First-principles data

Formula; Case; Functional; Remark; EB(Rh 3d5/2) (EF = 0, calibrated to one experimental line) [eV]; Rh 3d5/2 chemical shift referenced to the substrate's own Rh 3d5/2 line [eV]
bare Rh(111); "surface Rh atom (bonded to H and 9 Rh; level with the adsorbate-free surface's top heavy atom; one of 4 alike) beside reacted H2S (split into S (on Rh) and 2 × H (on Rh)), coverage 1.01 per nm²"; RPBE ΔSCF on r²SCAN+rVV10 geometries; other products may be lower; 306.81; -0.41